Crystal; Space group; System; expt.; Functional; Result
Ti4WN5; I4/mmm; -; -; GGA-PBEsol; volume 9.4 Å³ per atom
CdInSbS; R3m; -; -; HSE06 hybrid DFT; calculated smallest direct gap 0.273 eV
PbSiOSe2; P212121; -; -; r2SCANh; calculated band gap 2.43 eV
As2S3; Pnma; on the lattice of As2Se3; unstrained As2S3 (amorphous): band gap = 2.4 eV; HSE06+D3(BJ); calculated band gap 1.68 eV